DFT results

Compound; Symmetry; System; Theory; ΔEf [eV]
AlIn2Sc5N8; P2/m; neutral Sc_In (site 2 of 2), 32-atom cell, from the pure elements; PET-OMat-S+D3(BJ) (machine-learned potential); -4.57
Ag3RbSe2; C2/m; neutral Ag_Se (site 1 of 2), 36-atom cell, from the pure elements; PET-OMAD-S+D3(BJ) (machine-learned potential); 2.10